Crystal  Symmetry  Case  Method  Remark  Result
GaAs  F-43m  Te dopant on the As sublattice at the Ga-core Lomer dislocation (pure edge), Burgers vector 1/2⟨110⟩, line along ⟨110⟩, glide plane (001), core structure: 5/7 ring, one defect per 16.0 Å of line  HSE06 on r2SCAN geometries  the same calculation in r2SCAN missed its lab check in Si; includes the potential of a charged line, which depends on the cell; the crystal between the cell's cores is strongly sheared  E$_{b}$ to the dislocation (q = +1, E$_{b}$ > 0 attractive) 0.79 eV
encounter complex for gas-phase conversion of ReF$_{6}$ and Zn(C$_{2}$H$_{5}$)$_{2}$ into Re(C$_{2}$H$_{5}$)F$_{5}$ and Zn(C$_{2}$H$_{5}$)F by ligand exchange  -  total electron spin 1/2  ωB97X-D3(BJ)  -  Zn–F separation for the bond created by the reaction 2.86 Å; Mayer bond order for the zinc–fluorine bond established in the course of the reaction 0.02
clean rutile TiO$_{2}$(110)  -  Cl atom (in Cl3Ti; bonded to Ti) of the adsorbed product of the step TiCl4 → TiCl3* + Cl*, surface concentration Γ = 0.87 nm⁻²  r2SCAN ΔSCF on r2SCAN+rVV10 geometries  not checked against measurements; the product may have lower forms  Cl 2p3/2 core-level shift (CLS) from the line of Cl bound to Ti in gas-phase TiCl$_{4}$ -1.89 eV; Cl 2p3/2 BE shift, initial-state part (reference: Cl bonded to Ti in gas-phase TiCl$_{4}$) -0.46 eV; final-state contribution to the Cl 2p3/2 core-level shift relative to Cl bonded to Ti in gas-phase TiCl$_{4}$ -1.43 eV
the reaction HCN* → CH* + N* on Al/Cu-terminated θ-CuAl2(101)  -  -  r2SCAN+rVV10//rev-vdW-DF2  not checked against measurements; the surface itself rearranges  energy of reaction with all species adsorbed separately -0.60 eV